Calculated properties

Compound; Space group; Method; Result
YIr2Al2; P4/nmm; r2SCAN; "main component V_zz of the EFG tensor at Y 1.10 ×10²¹ V/m²; Y-site field-gradient asymmetry parameter 0.00"
CrLi2P2O7; P21, monoclinic; r²SCAN+U; "main component V_zz of the EFG tensor at Cr -2.94 ×10²¹ V/m²; Cr-site field-gradient asymmetry parameter 0.39; magnitude of the Cr quadrupole coupling constant 10.7 MHz; highest NQR transition frequency for Cr 5.46 MHz"
Sn2CdCe; P4/mmm, tetragonal; r2SCAN; "main component V_zz of the EFG tensor at Cd 3.44 ×10²¹ V/m²; Cd-site field-gradient asymmetry parameter 0.05; main component V_zz of the EFG tensor at Sn 21.6 ×10²¹ V/m²; Sn-site field-gradient asymmetry parameter 0.36"
RuNi2S4; Imma, orthorhombic; r2SCAN; "main component V_zz of the EFG tensor at Ru -8.09 ×10²¹ V/m²; Ru-site field-gradient asymmetry parameter 0.45; magnitude of the Ru quadrupole coupling constant 90.0 MHz; highest NQR transition frequency for Ru 26.0 MHz"